crystal, symmetry, system, theory, remark, result
4H-SiC, -, "iridium atom occupying a silicon lattice site, Wyckoff 2b site, 4-fold coordinated by C, mean neighbour distance 1.89 Å", r2SCAN with HSE06 band edges, such peaks were too low in GaN, emission peak energy for radiative hole capture in charge state 0 1.64 eV
LuSi, Cmcm, "r2SCAN structure, axes c < a < b", LAK + Boltzmann transport with a constant relaxation time, the same calculation in r2SCAN missed its lab check on Hall coefficients for a constant mean free path; so anisotropic that a polycrystal's value can lie far from the mean, "ordinary Hall effect (OHE) coefficient in a weak a-axis magnetic field at 295 K (negative for electrons) 0.609 ×10⁻¹⁰ m³/C; low-field Hall coefficient R0 for H ∥ b at T = 295 K 3.81 ×10⁻¹⁰ m³/C; ordinary part of the weak-field Hall coefficient at 295 K for H//c (RH < 0 if electron-like) 6.28 ×10⁻¹⁰ m³/C; ordinary Hall effect (OHE) coefficient averaged over orientations at 295 K (weak field, negative for electrons) 3.56 ×10⁻¹⁰ m³/C"
fragmentation pathway [YCl2I]⁺ → YCl2 + [I]⁺ (gas phase), -, -, ωB97M-V//ωB97X-D3(BJ), "not checked against measurements; includes a large, rough spin-orbit shift", dissociation energy at 0 K 4.66 eV
α-Al2O3, R-3c, "boron atom occupying an aluminum lattice site, optimal growth conditions for doping, B at -0.16 eV and Al at -1.77 eV on a chemical-potential scale where the pure elements are 0", r2SCAN with HSE06 band edges + a polaron self-interaction correction, not checked against measurements, ΔEf(q = +1) with the Fermi energy at the VBM 0.18 eV
the gas-phase dissociation Zn(OEt) → Zn + OEt, -, -, B2GP-PLYP-D3(BJ)//ωB97X-D3(BJ), not checked against measurements; a structure keeps a stray imaginary mode, bond dissociation energy at 0 K 1.21 eV
W, Im-3m, "oxygen atoms inserted at random interstitial positions, concentration of 12.0 per 100 host sites", GGA-PBEsol, not fully relaxed, ρ 18.6 g/cm3; (V − V_perfect)/V_perfect at equal number of lattice sites (uncertainty ≥ 0.5 pp) 6.6 %
polar orthorhombic (Pca21) HfO2 with Lu on 12.5% of the cation sites and compensating vacancies on 3.12% of the O sites, -, "stress-free, one quasi-random Hf28Lu4O62 cell, single domain, axis 1 the long one and 3 along the polarization as counted from fluorite", LDA, not checked against measurements, "piezo coefficient d33 -1.6 pm/V; piezo coefficient d31 3.6 pm/V; piezo coefficient d32 -3.3 pm/V; piezo coefficient d15 5.4 pm/V; piezo coefficient d24 10.8 pm/V; effective piezoelectric coefficient d33,f of a clamped film along c -1.63 pm/V"
the reaction PF* → F* + P* on Al/Rh-terminated RhAl(110), -, -, optB88-vdW//rev-vdW-DF2, "the same calculation in rev-vdW-DF2 missed its lab check; the path may rise further; only an estimate, as no saddle converged", "ETS − EIS, with the adsorbed reactant as initial state 0.26 eV"